{"formula": "monolayer NbOF2 in the NbOI2 structure", "case": "relaxed from a polar start", "xc": "GGA-PBEsol", "remark": "not checked against measurements; another form is lower than the polar one", "lattice constant along the metal-oxygen chain axis [Å]": 3.845, "lattice constant along the halogen-bridged axis [Å]": 5.911, "thickness between its outer atomic planes [Å]": 3.14, "metal dimerization (long minus short metal-metal distance across the halogen bridges) [Å]": 0.530, "in-plane 2D polarization [pC/m]": 123, "effective charge of a metal atom over its polar displacement [e]": 10.3}